First-principles data

formula & case & theory & remark & result \\
\hline
perovskite RbTaO3 & stress-free, space group Pm-3m, pseudocubic axes a ≤ b ≤ c & DFT-LDA & not checked against measurements & average M–X–M angle between connected octahedra 180.0 ° \\
RP-phase Ba$_{2}$TiO$_{4}$ & stress-free, space group Cmcm, the ideal Ruddlesden-Popper cell's axes a ≤ b & r²SCAN+rVV10 & not checked against measurements; functionals give different space groups & average M–X–M angle between connected octahedra 176.9 °; largest deviation of α, β or γ from 90° 0.1 ° \\
RP-phase Ca$_{3}$Sn$_{2}$O$_{7}$ & stress-free, space group Cmc21, the ideal Ruddlesden-Popper cell's axes a ≤ b & r²SCAN+rVV10 & not checked against measurements & average M–X–M angle between connected octahedra 146.7 °; largest deviation of α, β or γ from 90° 1.7 ° \\
perovskite SrTiO3 with 4 Ca for Sr in 8 formula units & one quasi-random cell, (001) film at -3% biaxial strain, space group P42mc, pseudocubic axes a ≤ b & DFT-LDA & not checked against measurements; the perovskite cell's tilts and polarity may come from its cation order; for one orientation of the dopants & average M–X–M angle between connected octahedra 158.1 ° \\